r2SCAN+rVV10 run on CuCoAuSe3 (P-3m1, No. 164) finished: E_f = -0.20 eV/atom
GGA-PBEsol run on Sc2Nb3VN6 (P63/mcm, No. 193) finished: magnetic moment = 0.17 Bohr magnetons per atom
r2SCAN+D4 run on Zr2SBr2 (P63/mmc, No. 194) finished: B_0 = 44 GPa
r²SCAN run on BaMnSb2 (001) (I4/mmm, No. 139) finished: specific surface energy = 0.78 J m⁻²
r²SCAN run on Eu3Dy2Si3 (P4/mmm) (remark: 4f moments left out; the magnetic order is undecided) finished: highest magnetic moment on any atom = 6.76 μ_B, saturation magnetisation μ_0M_s = 0.00 T, magnitude of the spin polarization at the Fermi level = 0.00 %, min(E_non-FM) − E_FM = -22 meV per magnetic atom
GGA-PBEsol run on BaTaO3 (Pm-3m, No. 221) finished: shear elastic modulus = 98 GPa, E-modulus = 253 GPa
r²SCAN run on CaNb16O40 (I4/mmm, No. 139) (remark: the magnetic order is undecided) finished: magnetic moment = 0.02 Bohr magnetons per atom
GGA-PBEsol run on TiMoC2 (P63/mmc) finished: E_f = -0.62 eV/atom
r²SCAN run on Sr3Fe2B4C4AsP (Pcca) finished: B_0 = 105 GPa
r2SCAN+rVV10 run on HfSbPS6 (P21, No. 4) finished: magnetic moment = 0.00 Bohr magnetons per atom
r²SCAN run on La2Co3NiB4 (010) (C222, No. 21), spin-paired calculation finished: electron work function = 2.12 eV
r2SCAN+rVV10 run on PbYbSnTe3 (P3m1, No. 156) finished: B_0 = 46 GPa